Calculated properties

Calculations on GaY2Te [R-3m, rhombohedral] with DFT-HSE06 yield a volumetric mass density of 5.67 g/cm^3 and a decomposition energy ΔEd (compound minus competing phases) of 86 meV per atom.